Simulation summary

compound & symmetry & system & functional & maximum power factor divided by relaxation time at 300 K [×10¹⁰ W/(m K² s)] & maximum power factor divided by relaxation time at 600 K [×10¹⁰ W/(m K² s)] & maximum power factor divided by relaxation time at 900 K [×10¹⁰ W/(m K² s)] \\
\hline
AlAuSe$_{2}$ & P4$_{2}$/m & electrons & r²SCAN with spin–orbit coupling & 14 & 39 & 67 \\